Calculated properties

Task: estimate the PBE+U result for LiNbO3-type GaFeO3 [R3c] (remark: not the ground state; doubtful: it includes the strain energy of another functional's geometry).
Answer: E_mix (ref. Fe2O3 and Ga2O3, both R-3c) -242.7 meV atom⁻¹

Q: What does r²SCAN+rVV10 give for GaFe3O6 [R3] (remark: doubtful: it includes the strain energy of another functional's geometry)?
A: The E_mix (ref. Fe2O3 and Ga2O3, both R-3c) is -76.81 meV atom⁻¹.